1. PoTe3Se8 (C2): r²SCAN+D3(BJ) average distance from Te to its 2 nearest neighbors 2.617 Å, average distance from Po to its 2 nearest neighbors 2.725 Å
2. InGaTe2S (Cm): r²SCAN+D3(BJ) average distance from Te to its 2 nearest neighbors 2.715 Å, average distance from S to its 2 nearest neighbors 2.459 Å